Simulation summary

r²SCAN run on tetragonal FeTi10Sb5 (I422) finished: largest site-resolved magnetic moment = 2.51 μ_B, magnetisation μ_0M = 0.00 T, magnitude of the spin polarization at the Fermi level = 0.00 %, ferromagnetic stabilization energy relative to the lowest competing magnetic order = -7 meV per magnetic atom
r²SCAN run on rhombohedral AlMn3Ta2 (R-3m) finished: largest site-resolved magnetic moment = 2.65 μ_B, magnetisation μ_0M = 0.00 T, magnitude of the spin polarization at the Fermi level = 0.00 %, ferromagnetic stabilization energy relative to the lowest competing magnetic order = -130 meV per magnetic atom